Calculated properties

Q: What does HSE06-D3//r²SCAN+rVV10 give for acetic acid adsorbed on bare amorphous Al2O3 (coverage 0.90 per nm², reacted: split into C2H3O2 (on Al) and H (on O), 1 O-H bond opened) (remark: not checked against measurements; one small patch, and a learned potential made the glass; other products may be lower)?
A: The reactive adsorption energy relative to the gas-phase molecule (negative = exothermic) is -2.44 eV.

Task: estimate the DD-PBE0 on HSE06 geometries result for C on Si's site next to interstitial C in 4H-SiC (P63mc) (4H polytype, charge +1, spin 1/2, on the quasi-cubic site of Si, about Cs symmetry, nucleus: Si with 4 C at 1.87 to 1.89 Å, 2.75 Å from the atom with the most spin, mean of 2 alike).
Answer: N↑ − N↓ in the atom's Voronoi cell 0.029 electrons

Task: estimate the optB88-vdW//rev-vdW-DF2 result for Nb(CH3)3Cl2 on NbSi2(10-12) with Si termination and an Nb precoverage of 16.9 per nm² (1.53 nm² cell) (remark: the same calculation in rev-vdW-DF2 missed its lab check on clean surfaces; the surface itself rearranges; the layer rearranges into a lower form than its reference; an adsorbed state may be short-lived; it may split as it lands; the layer is metastable).
Answer: adsorption energy ΔE_ads (exothermic negative) -4.93 eV and ΔΔE_ads vs. clean surface (positive = weaker binding) -3.36 eV

Task: estimate the PBEsol on HSE06 geometries result for vanadium replacing Ti in anatase TiO2 (charge 0, spin 1/2, about Cs symmetry, nucleus: O with 1 V at 1.87 Å and 2 Ti at 1.97 to 1.98 Å, 1.87 Å from the atom with the most spin).
Answer: ¹⁷O isotropic hyperfine coupling constant 2.46 MHz, anisotropic ¹⁷O hyperfine coupling constant b (A∥ = a + 2b) -3.08 MHz, C_Q(¹⁷O) 0.52 MHz and N↑ − N↓ in the atom's Voronoi cell -0.006 electrons

Q: What does r²SCAN with HSE06 band edges give for Nb replacing Zn (NbZn) in zinc blende ZnS (remark: less sure for a partly filled d or f shell; the host's gap may be too narrow)?
A: The transition level ε(2+/+) measured from the VBM is 0.82 eV, the transition level ε(2+/+) measured down from the CBM is 2.55 eV, the transition level ε(+/0) measured from the VBM is 2.73 eV and the transition level ε(+/0) measured down from the CBM is 0.65 eV.

Q: What does LAK with a full core hole on r²SCAN geometries give for an O atom (neighbours Zn at 2.00 Å (which has 5 O), In at 2.11 Å (6 O), In at 2.15 Å (5 O), In at 2.28 Å (6 O)) in amorphous In-Ga-Zn-O (In:Ga:Zn = 5:1:6) (defect-free, quenched sample 5, 1 eV broadening, energy scale calibrated to ZnO's measured peak) (remark: not checked against measurements; a learned potential made the glass)?
A: The O K-edge absorption cross section at the 1st of 3 peaks is 1.12 Mb, the O K-edge XAS peak cross-section (peak 2 of 3) is 0.70 Mb and the O K-edge XANES peak cross-section (peak 3 of 3) is 0.44 Mb.

Q: What does PBEsol at r²SCAN's lattice give for a defect pair of substitutional Mg and the C self-interstitial (Mg_C–C_i) in cubic diamond (C) (charge -1, C1 but nearly Cs symmetry, local vibrational mode: the highest of 2 found about its light atoms, mostly of atoms other than the defect's C)?
A: The ν_harm is 1853 cm^-1.

Task: estimate the RPBE at r²SCAN's lattice result for a defect pair of N replacing O and Y replacing Zr (NO–YZr) in monoclinic ZrO2 (P2_1/c) (charge +3, at a 3-fold site of O, C1 symmetry).
Answer: average distance between the defect N atom and 2 neighboring O atoms 1.370 Å

Task: estimate the HSE06 result for Nb replacing Hf (NbHf) in monoclinic HfO2 (P2_1/c) (in its lowest form at each charge) (remark: the supercell may bias an open shell's anisotropy; not checked against measurements).
Answer: Fermi level above E_V at which the stable charge state changes between 0 and -1, for a hydrostatic volume change of -1.5% 4.584 eV, Fermi level above E_V at which the stable charge state changes between 0 and -1, for a hydrostatic volume change of +1.5% 4.449 eV, (0/-1) charge transition level above the VBM at -2% biaxial strain in the (001) plane 4.725 eV, (0/-1) charge transition level above the VBM at +2% biaxial strain in the (001) plane 4.331 eV, defect level E(0/-1) − E_v, uniaxially stressed along [100] to -1% strain 4.574 eV and defect level E(0/-1) − E_v, uniaxially stressed along [100] to +1% strain 4.445 eV

Q: What does LAK on r²SCAN geometries give for an In atom (neighbours O at 2.08, 2.08, 2.13, 2.19 and 2.23 Å; nearest metal Ga at 3.00 Å; 2.73 Å from the defect) at interstitial H (charge +1; as a hydroxyl; nearest metals Ga at 2.3 Å, Ga at 2.5 Å, In at 2.7 Å, In at 2.8 Å and Ga at 3.3 Å) in amorphous In-Ga-O with In:Ga = 1:1 (remark: such values missed their lab check, which had only other elements; a learned potential made the glass; includes a lasting rearrangement of the glass)?
A: The ¹¹⁵In NMR quadrupolar coupling parameter C_Q is -216 MHz and the asymmetry parameter η of the electric field gradient tensor is 0.74.

Q: What does r²SCAN+rVV10 on rescaled r²SCAN geometries give for C in an interstitial position (C_i) in TiB2 (P6/mmm) (most stable site, C taken from CH4 with release of H2) (remark: not checked against measurements)?
A: The E_sol (no ZPE) is 7.49 eV and the heat of solution with the ZPE correction calculated in r2SCAN is 6.98 eV.

Q: What does r²SCAN+rVV10 give for a gain peak (mostly the up-and-down vibration of H bonded to three Mo) in the infrared difference spectrum (after less before, reacting groups only, field normal to the surface, 20 cm-1 line width) of the step Me* → CH2* + H* (earlier: Me is adsorbed alone) on uncovered (110) face of molybdenum (1.1 nm² cell) (remark: not checked against measurements; the product may have lower forms)?
A: The IR intensity increase ΔI per cell, as one line of the same peak height is 1.1 km/mol.

Q: What does r²SCAN+rVV10 give for polar orthorhombic (Pca21) Hf0.5Zr0.5O2 with Zn on 3.12% of the cation sites and compensating vacancies on 1.56% of the O sites (clamped to the polar phase's (111) plane at +2% biaxial strain, in its own lowest orientation, one quasi-random Zr16Hf15ZnO63 cell)?
A: The average effective coordination number of O is 3.3 and the average bond distance of O to its bonded neighbors is 2.143 Å.

Task: estimate the PBEsol result for the band of the symmetric W-F stretch of F bonded to W (one mode per cell) at the reacting site after the step O-SiMe3* + WF6 → O-WF5* + SiMe3F (earlier: SiMe3(NMe2) binds at O-H and loses NMe2 as HNMe2) on OH-terminated α-cristobalite SiO2(101) with 4.9 single Si-OH groups per nm² (1.6 nm² cell) (remark: not checked against measurements; the product may have lower forms; less sure, as it couples to atoms that were held).
Answer: surface-normal component of the infrared intensity per cell 53 km/mol

Q: What does r2SCAN give for a defect pair of Hf replacing Ge and H in an interstitial position (Hf_Ge–H_i) in hexagonal GeO2 (in its lowest form at each charge) (remark: not checked against measurements)?
A: The lowest principal value of the defect elastic dipole, q = +1, Fermi energy at the valence-band maximum (expansion positive) is 0.5 eV, the intermediate principal double-force moment of the defect (elastic dipole, positive = expansive), charge +1, Fermi level at the top of the valence band is 3.4 eV and the largest principal value of the elastic dipole tensor in charge state +1 with the Fermi level at the VBM (positive for lattice expansion) is 6.6 eV.

Task: estimate the DD-r²SCAN result for a defect pair of H in an interstitial position and the O self-interstitial (H_i–O_i) in beta-Ga2O3 (C2/m) (net spin 1 μB at charge 0 and 0 μB at charge -1, in a metastable form at charge -1) (remark: one charge is never the lowest (negative U); the host also self-traps holes; such values missed their lab check).
Answer: vertical luminescence energy for valence-band hole capture, initial defect charge -1 1.31 eV and vertical hole photoionization energy of the defect in charge state 0 5.41 eV

Task: estimate the r²SCAN+rVV10 result for Zr(NEtMe)4 adsorbed on GaN(0001), with OH on three in four of the top Ga atoms and H2O on the rest (coverage 0.95 per nm², intact) (remark: the slab has an unscreened polarization field; the surface is metastable, as it has a lower form; at best metastable, as a reacted form is lower in r2SCAN+rVV10).
Answer: shortest Zr_ads–O_surf bond distance 2.47 Å, shortest donor-H-to-acceptor distance in O-H···N hydrogen bonds from the surface 1.85 Å, largest Δd(Zr-N) on adsorption 0.088 Å, largest Δd(C-N) on adsorption 0.019 Å and largest Δd(C-H) on adsorption -0.011 Å

Q: What does r2SCAN give for an O atom (bonded to 1 In and 3 Ga; to 1 In and 2 Ga without the defect; 2.65 Å from the defect) at an O vacancy holding two H (charge 0; as two H on metals; the missing O was bonded to 2 Ga and 1 Zn; nearest metals Ga at 1.8 Å, Ga at 2.4 Å, Zn at 2.6 Å, Ga at 3.0 Å and Ga at 3.6 Å) in amorphous In-Ga-Zn oxide (In:Ga:Zn = 1:4:1) (remark: not checked against measurements; a learned potential made the glass; includes a lasting rearrangement of the glass; with the core hole its sign may differ)?
A: The ΔE_B(O 1s, initial state) with respect to the pristine-film O average is -0.02 eV and the initial-state chemical shift of the O 1s XPS binding energy from the same atom's defect-free value is -0.01 eV.

Task: estimate the RPBE//rev-vdW-DF2 result for the reaction H2O* → OH* + H* on Rh(111) precovered with 1.9 acac per nm² (1.57 nm² cell, acac: acetylacetonate).
Answer: forward activation barrier from the adsorbed reactant 1.09 eV and reverse barrier height, E_b,rev, from products at infinite separation on the surface 0.77 eV

Q: What does r²SCAN ΔSCF give for an In atom (with a share of the trapped electrons; neighbours O at 2.14, 2.19, 2.23, 2.27 and 2.44 Å; nearest metal Ga at 3.14 Å; 2.06 Å from the defect) at an O vacancy (charge 0; the missing O was bonded to 2 In and 2 Ga; nearest metals Ga at 1.6 Å, In at 2.1 Å, Ga at 2.2 Å, In at 2.4 Å and Ga at 3.4 Å) in amorphous In-Ga-O with In:Ga = 2:1 (remark: not checked against measurements; a learned potential made the glass; the structure isn't a minimum in HSE06)?
A: The In 3d XPS binding energy shift vs. the mean over In atoms in the defect-free film is -0.05 eV.

Q: What does optB86b-vdW on r²SCAN geometries give for migration of the Na interstitial in TaTiN2 (I4_1/amd) (an ordered alloy) (remark: not checked against measurements)?
A: The migration energy along [100] is 0.91 eV, the barrier to long-range 3D migration is 0.96 eV, the dissolution energy of Na at the rate-limiting saddle point (reference: bulk sodium) is 9.61 eV, the E_int − E_min, with E_int for the true interstitial and E_min for the lowest-energy form, on a host site is 0.27 eV and the E_m for the direct interstitial mechanism, solute never residing on a host site is 0.67 eV.

Task: estimate the r²SCAN+rVV10 result for CaO in the rock-salt structure with Zn occupying 8 of the 16 Ca sites in the cell (one quasi-random cell, stress-free, space group P1) (remark: not checked against measurements).
Answer: average length of the bonds to zinc 2.118 Å, shortest nearest-neighbour bond length at Zn sites 1.972 Å, effective CN of Zn atoms 4.8, maximum Zn displacement from the ideal position 0.30 Å, average length of the bonds to calcium 2.325 Å and shortest nearest-neighbour bond length at Ca sites 2.186 Å

Q: What does PBEsol on rescaled r²SCAN geometries give for a pair of substitutional copper (replacing ruthenium) and interstitial boron atoms in Ru (P6_3/mmc) (96-site supercell, 1.94 Å apart, sharing 2 host neighbours, B beside 5 Ru) (remark: not checked against measurements)?
A: The binding energy (positive for attraction) is 0.246 eV.

Task: estimate the transition-state theory on RPBE//r²SCAN+rVV10 result for the ligand transfer F* + SiCl2(CH3)2 → Cl* + SiFCl(CH3)2, which hands Cl to a top Zr atom (originally bonded to 6 F) on β-ZrF4 (-111) facet (1.80 nm² cell) (remark: r2SCAN+rVV10 missed its lab check on barriers; the barrier may be largely the molecule's release from another site).
Answer: log10(rate/s⁻¹) per free site, from the gas at 1 Torr and 150 °C -15.1, log10(rate/s⁻¹) per free site, from the gas at 1 Torr and 250 °C -12.2 and log10(rate/s⁻¹) per free site, from the gas at 1 Torr and 350 °C -10.2